1. W solute at the Σ13(431)[-111] symmetric tilt grain boundary of fcc Cu, substituting for Cu, 1.02 solute atoms per nm²: r2SCAN smallest distance between an tungsten atom and any copper atom 2.54 Å, Bader-analysis charge state of the tungsten solute (negative = electrons gained) 0.62 e, Δδ_n (normal expansion, relative to clean GB) 0.02 Å